r²SCAN on HSE06 geometries run on alpha-Al2O3 in #167, aluminum-site zirconium neighboring aluminum-site magnesium, charge +1, spin 1/2, about C1 symmetry, nucleus: Zr with 6 O at 1.98 to 2.18 Å, part of the defect, 4.33 Å from the atom with the most spin (remark: the isotropic part is numerically unsure by about 3 MHz; the isotropic part lacks core polarization; in a test radical the isotropic part was over 25% off the all-electron value) finished: a_iso(⁹¹Zr) = -0.74 MHz